RPBE//rev-vdW-DF2 predicts that the reaction Ru(C6H6)(chd)* → Ru(cyclo[CH2CHCHCHCHCH])(C6H6)* + H* on Ru(0001) precovered with 7.5 NH per nm² (1.59 nm² cell, chd: 1,3-cyclohexadiene) (remark: the reactant is unbound in this method, so this means little) has an activation barrier from the adsorbed reactant of 1.48 eV. RPBE//rev-vdW-DF2 predicts that the cleavage of SiH* to H* + Si* on Mo(110) with a preadsorbed Br adlayer of areal density 6.2 nm⁻² (in-plane cell area 1.12 nm²) has an activation barrier from the adsorbed reactant of 0.55 eV, a reverse activation barrier from the separately adsorbed products of 0.56 eV and an energy of the transition state less that on the clean surface, both relative to the gas of 0.76 eV.